First-principles data

CaCu₃Ga₂Ru₂O₁₂ (#12) | r2SCAN+U | magnetization: 0.17 T
RhCu2Au (P4/mmm) | DFT-r2SCAN | absorption cross section per unit volume of a small sphere in water from 400 to 700 nm: 16 μm²/μm³ | absorption cross section per unit volume of a small sphere in water from 700 to 1350 nm: 3.7 μm²/μm³